| Crystal | Space group | Case | Theory | Result |
|---|---|---|---|---|
| NaCl-type CaSe | - | Bi_Ca center, 1/16 substitution | SevenNet-l3i5 (machine-learned potential) | energy of substitution 3.74 eV |
| tantalum niobium oxide TaNbO5 | Cm | (010) face, 3.9 Å thick film | PET-OMat-S (machine-learned potential) | γ_surf 0.53 J/m^2 |